crystal	space group	case	method	remark	result
Ti2AlC	P63/mmc	Ir on Ti's site	RPBE on r2SCAN geometries	not checked against measurements	dissolution energy of Ir with elemental bulk Ir and Ti as reference states 1.17 eV
an extra Ni atom in amorphous Si2N2O	-	charge -1, Fermi level at mid-gap, mean over cells' lowest sites	PBEsol on r2SCAN geometries	not checked against measurements; a learned potential made the glass; the guest binds to a flaw of the glass in some cells	heat of solution relative to bulk Ni 2.27 eV; E$_{sol}$ (ref. free Ni atom) -3.19 eV
cubic RuTi	Pm$\bar{3}$m, #221	La$_{Ru}$ center	DFT (r2SCAN)	not checked against measurements; may not be converged with the cell's size	dissolution energy of La with elemental bulk La and Ru as reference states 6.06 eV
vitreous La$_{2}$Si$_{2}$O$_{7}$	-	one He atom, deepest energy well in a single cell, centered 2.62 Å from the closest atom of the undisturbed matrix, with a closest contact of 2.63 Å between He and O	PBE0-D3(BJ) on r2SCAN+rVV10 geometries	not checked against measurements; a learned potential made the glass	energy of solution from the gas phase (negative if energetically favourable) 0.03 eV
vitreous GeS$_{2}$	-	one Cl2 molecule, deepest energy well in a single cell, centered 1.41 Å from the closest atom of the undisturbed matrix, with a closest contact of 2.76 Å between Cl and S	PBE0-D3(BJ) on r2SCAN+rVV10 geometries	not checked against measurements; a learned potential made the glass; for the intact gas, which may also react with the glass	energy of solution from the gas phase (negative if energetically favourable) -0.42 eV
orthorhombic NiSi	Pnma, #62	Br$_{i}$ center, preferred site: substitutional Br_Si with a Si_Ni antisite and an off-lattice Ni, nearest neighbours of Br: 6 Ni, 3 Si, Br supplied by HBr, H$_{2}$ as by-product	RPBE on rescaled r2SCAN geometries	not checked against measurements; the small cell strains the interstitial, raising its energy	solution energy E$_{sol}$ excluding zero-point energy 5.75 eV; dissolution energy with r2SCAN zero-point correction 5.75 eV
cubic ZrN	Fm$\bar{3}$m, #225	P at a vacancy trap on the Zr sublattice, P coordination: 1 N, incl. E$_{f}$(V_Zr) vs. elemental Zr, P source: PH$_{3}$, H$_{2}$ released	DFT (r2SCAN)	not checked against measurements	solution energy E$_{sol}$ excluding zero-point energy 5.63 eV; dissolution energy including zero-point vibrational energy 5.45 eV
cubic CoSi$_{2}$	Fm$\bar{3}$m, #225	Pd$_{Si}$ center, chemical potentials bounded by the elemental phases or spontaneous vacancy formation, competing compounds not considered	optB86b-vdW on r2SCAN geometries	not checked against measurements	dissolution energy of Pd from bulk Pd (Co-rich) 0.53 eV; dissolution energy of Pd from bulk Pd (Si-rich) 1.20 eV
TiSi	Pnma	Y on Ti's site	RPBE on r2SCAN geometries	not checked against measurements	dissolution energy of Y with elemental bulk Y and Ti as reference states 1.03 eV
an extra Rh atom in hydrogenated amorphous silicon carbonitride (SiCN:H) with 21% H	-	charge 0, mean over cells' lowest sites	PBEsol on r2SCAN geometries	not checked against measurements; the glass is a bond-switching model; the guest binds to a flaw of the glass in some cells; the glass settled further in some cells	heat of solution relative to bulk Rh 0.53 eV; E$_{sol}$ (ref. free Rh atom) -6.14 eV
orthorhombic TiSi$_{2}$	Cmcm, #63	Ga$_{Ti}$ center	PBEsol on r2SCAN geometries	not checked against measurements	dissolution energy of Ga with elemental bulk Ga and Ti as reference states 4.56 eV
V2N	P-31m	Ge on N's site, the lowest of the inequivalent sites	RPBE on r2SCAN geometries	not checked against measurements	defect formation energy of dissolved Ge, chemical potentials set by bulk Ge and N$_{2}$ 5.69 eV
hexagonal Ta$_{2}$AlC	P6$_{3}$/mmc, #194	Cl at a vacancy trap on the C sublattice, Cl adjacent to 6 Ta and 6 C, including the cost of creating the C vacancy, relative to gas-phase Cl$_{2}$ and pure carbon	PBEsol on rescaled r2SCAN geometries	not checked against measurements; a site further from the vacancy may bind it more	solution energy E$_{sol}$ excluding zero-point energy 4.99 eV; dissolution energy with r2SCAN zero-point correction 5.03 eV
TiB2	P6/mmm	Au on B's site, rich limits set by the pure elements or spontaneous vacancies, ignoring other compounds	DFT (r2SCAN)	not checked against measurements; may not be converged with the cell's size	dissolution energy of Au from bulk Au (Ti-rich) 5.20 eV; dissolution energy of Au from bulk Au (B-rich) 6.88 eV
cubic RhAl	Pm$\bar{3}$m, #221	Ir$_{Rh}$ center	PBEsol on r2SCAN geometries	not checked against measurements	dissolution energy of Ir with elemental bulk Ir and Rh as reference states 0.31 eV
Ta4N3	I4/mmm	Sb on N's site, vacancy-ordered rock-salt structure, the lowest of the inequivalent sites	RPBE on r2SCAN geometries	not checked against measurements	defect formation energy of dissolved Sb, chemical potentials set by bulk Sb and N$_{2}$ 9.06 eV